Calculated properties

InGaZnO₄ in a low-density amorphous state at 4.75 g/cm³, O atom (bonded to 2 Ga and 1 Zn; 3.98 Å from the defect) at an O vacancy (charge 0; the missing O was bonded to 2 In, 1 Ga and 1 Zn; nearest metals Ga at 2.0 Å, Zn at 2.5 Å, In at 2.6 Å, In at 2.9 Å and Zn at 3.3 Å) by HSE06 on r²SCAN geometries (remark: such values missed their lab check; a learned potential made the glass) => quadrupole coupling C_Q of ¹⁷O 5.46 MHz